Simulation summary

ordered SrMgSe$_{0.5}$S$_{1.5}$ in Pmm2 by DFT-PBEsol -> electron band mass 0.47 mₑ
AlIn3O6 in R3 by DFT-r2SCAN -> electron band mass 0.24 mₑ
ordered CaSi$_{0.5}$Ge$_{0.5}$O$_3$ in Fm-3m by TM -> electron band mass 0.30 mₑ
MgZn4Se3Te2 in Cm by DFT-r2SCAN -> electron band mass 0.14 mₑ
LiInF$_4$ in Cmmm by PBEsol+SOC -> electron band mass 0.57 mₑ
CsKAgAs in Ama2 by r²SCAN+SOC -> electron band mass 0.29 mₑ
BaCa$_3$MgTe$_5$ in Cm by DFT-HSE06 (remark: doubtful) -> electron band mass 0.35 mₑ
MgPb$_3$SnS$_5$ in R3m by DFT-HSE06 -> electron band mass 0.27 mₑ
ordered AlP$_{0.2}$As$_{0.2}$Sb$_{0.6}$ in R3m by r²SCAN+D4 -> electron band mass 0.16 mₑ
BaSr$_2$ZrSn$_2$O$_9$ in P3m1 by DFT-HSE06 -> electron band mass 0.34 mₑ
CsRbBr2F2 in I4mm by DFT-r2SCAN -> electron band mass 1.40 mₑ
RbMgTeI in P3m1 by DFT-PBEsol -> electron band mass 0.22 mₑ
CdHg$_2$In$_3$Sb$_3$O$_3$ in Cm by r²SCAN+rVV10 -> electron band mass 0.12 mₑ
Ga$_2$In$_5$P$_7$ in Imm2 by DFT-r2SCAN -> electron band mass 0.09 mₑ
AgGa3As2Se2 in P-4m2 by MS0 -> electron band mass 0.04 mₑ
LaBiAl$_2$O$_6$ in Imm2 by TASK -> electron band mass 0.43 mₑ